rhombohedral ordered Sr0.75Ca0.25Si2 (space group R32) by DFT (r2SCAN) -> electronic density of states at the Fermi level N(EF) 0.15 per eV per atom
monoclinic Ag3MgCl8 (space group C2/m) by r²SCAN+rVV10 -> electronic density of states at the Fermi level N(EF) 0.38 per eV per atom